Computed values

HSE06 ΔSCF on r2SCAN+rVV10 geometries gives a Zn atom (in C2H5Zn; bonded to C, and to 2 O of the surface) of the adsorbed product of the step O-H* + ZnEt2 → O-ZnEt* + C2H6 on amorphous InGaZnO$_4$ with a surface OH density of 6.9 nm⁻² (coverage 0.86 per nm²) (remark: its lab check passed, but had no case like this; one small patch, and a learned potential made the glass; the surface is metastable, as it has a lower form; the product may have lower forms) a Zn 2p3/2 binding energy shift relative to the substrate peak of 0.98 eV.